First-principles data

When an O atom (in C2H6AlO; bonded to C and Al; accepting an H bond from O) of the adsorbed product of the step O-AlMe2* + H2O2 → O-AlMe(OMe)* + H2O (earlier: AlMe3 monomer binds at O-H and loses Me as CH4) on hydroxylated α-Al2O3(0001) termination with 15.3 μ-OH/nm² (coverage 0.73 per nm²) is calculated with r2SCAN+rVV10 (remark: the product may have lower forms), the r(O-C) is 1.41 angstrom, the r(O-Al) is 1.76 angstrom, the d(H···A) of the H-bond accepted from O is 1.60 angstrom and the z − z(top heavy atom of the adsorbate-free surface) is 2.3 angstrom.